Simulation summary

* Al3RhMg2 [P63/mmc, #194], neutral Al(Rh) center, 36-site supercell: MVS DOS near E_F (about ±0.4 eV) 0.292 states/eV per atom
* BaCaPtAl [R3m], La substituting for Ba, 1 in 7: HSE06 hybrid DFT DOS near E_F (about ±0.4 eV) 0.736 states/eV per atom
* MgCN2 [I-42d, #122]: MS1 computed E_g^dir 4.855 eV
* Co3Mn2Ge(10-10) surface [P-3m1, #164], thickness t = 10.4 Å: DFT (PBEsol) surface formation energy 2.7 J/m2
* Rh3GeBi2(100) surface [Cmc21, #36], thickness t = 11.6 Å: r2SCAN+D3(BJ) surface formation energy 1.1 J/m2
* W2VMoSe8 [P2, #3]: PBEsol+DMFT computed energy band gap 0.0 eV
* MnTa4Si(101) surface [P4/mcc, #124], thickness t = 3.9 Å: r2SCAN meta-GGA work function 4.3 eV
* Pb2SrF6 [Immm, #71], neutral Sr(i) center, relative to the pure elements, supercell of 36 atoms: HSE06 hybrid DFT defect formation energy -0.7 eV
* VMoW2O8, (010)-cut slab, approximately 10 Å thick, indexed in the ordered unit cell, with Se on the outermost O sites: DFT (PBEsol) (remark: doubtful) ⟨d_NN⟩ 2.009 Å, thickness d from the bottommost to the topmost atom 11.34 Å, nearest-neighbor distance between a substituted site and the rest of the film 2.519 Å
* ZnRhSc2(110) surface [Fm-3m, #225], thickness t = 11.5 Å: HSE06 hybrid DFT computed energy band gap 0.0 eV
* Ba4PdAg3 [Pmm2], In substituting for Pd, 1 in 4: r2SCAN meta-GGA DOS near E_F (about ±0.4 eV) 0.691 states/eV per atom
* Al4NiY2Si2 [I4/mmm, #139], neutral v(Y) center, 36-site supercell: DFT (PBEsol) (remark: doubtful: it relaxed to a cell whose proportions differ from the given one's by over 8%) DOS near E_F (about ±0.4 eV) 0.323 states/eV per atom